Simulation summary

Compound & Space group & Case & Theory & Remark & Result & experimental value \\
\hline
monoclinic ordered AuTe0.5S0.5 & Cm & - & r2SCAN+rVV10 & - & repeat distance per layer in the bulk 4.01 angstrom; closest atomic contact between neighboring layers 3.39 angstrom & - \\
monoclinic FeVCl6 & C2/c & - & r2SCAN+U+rVV10 & - & calculated bandgap 1.34 eV & - \\
orthorhombic RbOH (rubidium hydroxide) & Cmc21 & (130) surface, top layer RbH, then O & DFT (r2SCAN) & - & surface energy γ 0.32 J/m² & - \\
monoclinic SrLaMgTaO6 & Pc & F-on-O substitution (F_O), Wyck. 2a, frac. coords. 0.0 0.48 0.79 & r2SCAN with HSE06 band edges & further charges may be stable & PL FWHM (300 K, hole capture, initial charge 0) 0.70 eV & - \\
orthorhombic ordered GeTe0.8S0.2 & Imm2 & S monovacancy (V_S) & hybrid DFT (HSE06) & further charges may be stable & E(0/−1) - E_VBM 0.00 eV; E_CBM - E(0/−1) 0.55 eV; E(−1/−2) - E_VBM 0.00 eV; E_CBM - E(−1/−2) 0.55 eV & - \\
alpha-quartz silicon(IV) oxide & P3221 & F in an interstitial position complexed with a S-on-O substitution (F_i–S_O) & hybrid DFT (HSE06) & S_O–F_i(+3) can rearrange into a lower defect; S_O–F_i(+3) may not be converged; the host may rearrange around S_O–F_i(+3) & metastable E(+3/+2) - E_VBM 0.15 eV; metastable E_CBM - E(+3/+2) 7.63 eV & - \\
rock-salt magnesium monoxide & - & Li-on-Mg substitution (Li_Mg) & r2SCAN with HSE06 band edges & further charges may be stable & N_unpaired (q = 0) 1; N_unpaired (q = -1) 0.00 & - \\
In2O3 & Pbca & (011) surface, ending in half a plane of O over In (out of In2O), InO (out of In2O), half a plane of O and In, from the bulk band edges & DFT (r2SCAN) & - & ionization potential (IP) 6.66 eV & In2O3 (Ia-3): ionisation energy = 8.15 eV \\
cubic Cu2ZnO4(311) surface & Fd-3m & top layer O (out of 3 O), then Cu & DFT (r2SCAN) & - & E_vac − EF 6.75 eV & - \\
hexagonal BaIr2In9(0001) surface & P6/mmm & top layer half a plane of In, then BaIr2In3 & DFT (r2SCAN) & - & E_vac − EF 3.70 eV & - \\
HfO2 & Pca21 & Sr on Hf's site next to Ta on Hf's site & DFT (r2SCAN) & some electrons of Sr_Hf–Ta_Hf(-5) may be the host's own; Sr_Hf–Ta_Hf(-5) may not be converged; some electrons of Sr_Hf–Ta_Hf(-6) may be the host's own; Sr_Hf–Ta_Hf(-6) may not be converged & E(−5/−6) - E_VBM 5.10 eV & - \\
monoclinic BiNiO3 (bismuth nickel oxide) & P21/m & Bi and Ni on each other's sites, charge: 0 & r2SCAN+U & - & antisite pair formation energy (nearby sites) 1.67 eV & - \\